Calculated properties

formula	space group	method	remark	computed band gap [eV]
Sc4InGeC2	P-6m2	r²SCAN	-	0.00
monoclinic AuNiY	No. 12	r²SCAN	-	0.00
monoclinic V4NiCuO12	No. 5	HSE06	-	3.36
tetragonal IrRhMn2Ti2Ge2	No. 115	r²SCAN	-	0.39
Ca2IrO4	P-62m	HSE06	-	1.38
monoclinic VUCl6	No. 12	HSE06	-	2.33
orthorhombic Ag3Gd2CsTe5	No. 63	r2SCAN+rVV10	-	1.22
double perovskite WMnBa2O6	-	GW (G₀W₀@r2SCAN)	-	3.19
Cr(PO4)F	P-1	HSE06	-	1.52
monoclinic CuV3P4O16	No. 6	r2SCAN+U	-	0.30
cubic NpYK2O6	No. 225	r²SCAN	-	1.42
tetragonal MnLaSbO	No. 129	GW (G₀W₀@r2SCAN)	-	1.21
triclinic C10H13ClN3O3P	No. 2	HSE06	-	4.14
tetragonal Mg5Ge3	No. 140	r²SCAN	-	0.00
monoclinic PuNd2Ca3N6	No. 12	r²SCAN	4f levels left out	0.42
monoclinic UMgPb2O6	No. 14	HSE06	-	2.77
cubic TiCoSr2O6	No. 225	r2SCAN+U	-	0.95
tetragonal Tc2BaF11	No. 140	HSE06	-	0.63
monoclinic Tl2H2S	No. 12	HSE06	-	1.61
monoclinic USr4N4	No. 12	r2SCAN+rVV10	-	0.00
monoclinic CoHF3	No. 14	HSE06	-	5.08
monoclinic Zr4BTe4	No. 12	r²SCAN	-	0.00
Rb2NaInCl6	P21/c	r2SCAN+rVV10	-	4.04
monoclinic CaOBr2	No. 8	HSE06	-	3.46